crystal, space group, theory, result
rhombohedral LiTaF6, R-3, GW (G0W0 from r2SCAN), calculated energy band gap 11.31 eV
AgIrAsO6, P-31c, HSE06, magnitude of the largest Ir magnetic moment within atomic spheres 1.02 μB; magnitude of the largest O magnetic moment within atomic spheres 0.18 μB
triclinic C8H8ClN3S, P-1, r2SCAN+rVV10, E_hull 273 meV atom⁻¹; cohesive energy per atom 4.75 eV atom⁻¹; volumetric mass density 1.57 g cm⁻³
trigonal Rb3P2Br9, P-3m1, r2SCAN+rVV10 shifted to the HSE06 gap, calculated offset of the absorption onset above the band gap 0.05 eV; photon energy at which the direct absorption coefficient reaches 10 μm⁻¹ 2.42 eV; direct-transition absorption coefficient α(589 nm) 1.3 per μm; maximum theoretical PV efficiency for a 0.5-micrometer-thick absorber (direct absorption only) 20.0 %
tetragonal Hf3Rh2C2, I4/mmm, r2SCAN, reflectance (λ = 450 nm) 40 %; reflectance (λ = 550 nm) 46 %; reflectance (λ = 633 nm) 47 %; reflectance (λ = 650 nm) 46 %
monoclinic Ca2TiVO6, P2_1/c, r2SCAN+U, Pugh ratio (K/G) 1.77; compressional wave velocity 8.95 km/s; transverse elastic wave velocity vt 5.08 km/s; average sound velocity 5.64 km/s; characteristic Debye temperature Θ 756 K; minimum lattice thermal conductivity κ_min 2.2 W/(m·K)
tetragonal Ti3Te, I-4, r2SCAN, EFG tensor eigenvalue Vzz for Te 8.10 ×10²¹ V/m²; asymmetry parameter of the electric field gradient at Te 0.50
monoclinic La8CoPt2, C2/m, r2SCAN, C46 -2.2 GPa
La4YSn3, I4/mcm, r2SCAN, total magnetic moment per atom 0.21 Bohr magnetons per atom
monoclinic Y4GaPTe2, P2/m, r2SCAN+rVV10, cell volume per atom 26.6 Å3/atom
orthorhombic CaZnP14, Pnma, r2SCAN shifted to the HSE06 gap, long-wavelength refractive index 3.08; ε_inf 9.51; index of refraction at 589 nm 3.56; zero-frequency electronic birefringence Δn(0) 0.158; birefringence value (Δn) at λ = 589 nm 0.246; photon energy at which the direct absorption coefficient reaches 1 μm⁻¹ 2.15 eV
tetragonal ScRh5Al4, P4/mmm, r2SCAN, EFG tensor eigenvalue Vzz for Sc 0.26 ×10²¹ V/m²; asymmetry parameter of the electric field gradient at Sc 0.00; Sc quadrupolar coupling magnitude 1.36 MHz; maximum scandium nuclear quadrupole resonance (NQR) frequency 0.292 MHz